DFT results

- NiSi (Pmmn), (010) slab, 13.1 Å film: r²SCAN work function 4.92 eV [observed: NiSi (Pnma): work function = 4.82 eV]
- Sb2Ge3O9 (P63/m), two-dimensional crystal, 1 layer: rev-vdW-DF2 cleavage energy 0.66 J/m²